{"formula": "monoclinic BaLaO6SrTa", "sg": "Cm", "xc": "SCAN", "remark": "doubtful: it includes the strain energy of another functional's geometry", "energy of mixing from Ba2LaTaO6 and Sr2LaTaO6 in the C2/m structure [meV/atom]": 5.364}